Computed values

Crystal, Space group, System, Functional, Remark, Substitution energy [eV]
Cl6In2KLa, R3, "Se-for-Cl substitution (site 2 of 2), 1 in 18", DFT-PBEsol, -, 2.13
SnGe3O8, C2, "In substituting for Ge (site 2 of 2), 1 in 6", DFT-PBEsol, -, 3.52
B4Nb3Ti, Pmm2, "C-for-B substitution (site 4 of 4), 1 in 16", r²SCAN+SOC, doubtful: it includes the strain energy of another functional's geometry, 0.87
HKSn, P-1, "As-for-Sn substitution, 1 in 12", TM, doubtful: it includes the strain energy of another functional's geometry, 0.28
B3Co7, P63mc, "Fe-for-Co substitution (site 1 of 3), 1 in 28", r²SCAN+rVV10, doubtful: it includes the strain energy of another functional's geometry, -0.10
ScCuSnSe2Te, Cmcm, "Tl substituting for Sn, 1 in 6", DFT-PBEsol, -, -0.16
Ir2Si, Pnma, "Bi-for-Ir substitution (site 1 of 2), 1 in 16", DFT-HSE06, -, 3.95
hexagonal GaO3Y, P63cm, "Te-for-Ga substitution, 1 in 6", DFT-PBEsol, -, 4.06
Ca2IrNi4Sb3, C222, "As substituting for Sb (4-fold site), 1 in 9", DFT (LDA), doubtful: it includes the strain energy of another functional's geometry, -0.28
SiTe2, C2/c, "In-for-Si substitution, 1 in 12", DFT (LDA), -, -0.15
C2Hf3N4Ti3, P3m1, "Nb-for-Hf substitution (site 2 of 3), 1 in 12", DFT-PBEsol, -, 1.25
HfMoN, P3m1, "P-for-N substitution, 1 in 9", SCAN+rVV10, doubtful: it includes the strain energy of another functional's geometry, 1.31
P3Pd7ScSr2, I-4m2, "Ba-for-Sr substitution, 1 in 4", DFT-PBEsol, -, 0.48
Ag3Bi2CsRb2, R-3m, "Hg-for-Ag substitution, 1 in 12", DFT-r2SCAN, "doubtful: the k-mesh, or the interpolation on it, may be too coarse", 0.29
Al8As3Sb5, Pm, "P-for-Sb substitution (site 2 of 4), 1 in 20", DFT (LDA), doubtful: it includes the strain energy of another functional's geometry, -0.64
CoNiAs, F-43m, "Mn substituting for Co, 1 in 8", DFT-HSE06, -, 1.16
Co2As, P-62m, "P substituting for As (site 1 of 2), 1 in 9", DFT-PBEsol, -, -1.50
C2N3Nb3V2, P3m1, "Zr-for-Nb substitution (site 1 of 3), 1 in 12", DFT-r2SCAN, -, 0.53
MoO6TaV2, P1, "F-for-O substitution (site 2 of 2), 1 in 18", vdW-DF-C09, doubtful: it includes the strain energy of another functional's geometry, 1.26
Al2Fe5Si, Fmmm, "Ga-for-Si substitution, 1 in 4", SevenNet-l3i5 (machine-learned potential), -, 1.10
AsIn4P2Sb, Pmm2, "Bi-for-P substitution (site 3 of 3), 1 in 8", optB88-vdW, doubtful: it includes the strain energy of another functional's geometry, 0.54
NiAs-type NbS, P63/mmc, "N substituting for S, 1 in 18", rev-vdW-DF2, doubtful: it includes the strain energy of another functional's geometry, 0.87
GaIn5Sb6, Pmm2, "Pb-for-In substitution (site 1 of 3), 1 in 20", PET-OMAD-S (machine-learned potential), -, 0.68
Au4BiIn7, P-43m, "Sb-for-Bi substitution, 1 in 4", BEEF-vdW, -, -0.01
AlPd9Zr2, P4/mmm, "Sc-for-Zr substitution, 1 in 4", r²SCAN+SOC, doubtful: it includes the strain energy of another functional's geometry, -0.04
6R-Se2Ta, -, "As-for-Se substitution (site 1 of 4), 1 in 16", rVV10, -, 1.01
CrS4V2, P-1, "Co-for-vanadium substitution, 1 in 8", MACE-MPA-0 (machine-learned potential), -, 1.63
BGO (Bi4Ge3O12), -, "Ru-for-Bi substitution, 1 in 8", SevenNet-l3i5 (machine-learned potential), -, 3.45
O7P2Pd2, C2/c, "Au-for-Pd substitution (site 2 of 2), 1 in 8", vdW-DF-cx, doubtful: it includes the strain energy of another functional's geometry, 1.41
AsS2Sb2, C2/m, "Ni-for-Sb substitution (3-fold site), 1 in 12", DFT-r2SCAN, doubtful: it includes the strain energy of another functional's geometry, 1.40
Hf3N6TiZr2, P-3m1, "P-for-N substitution (site 3 of 3), 1 in 24", DFT-HSE06, doubtful: it includes the strain energy of another functional's geometry, 2.69
Rb2Cu2TiTe4, C222, "Se substituting for Te, 1 in 16", DFT-HSE06, -, -0.52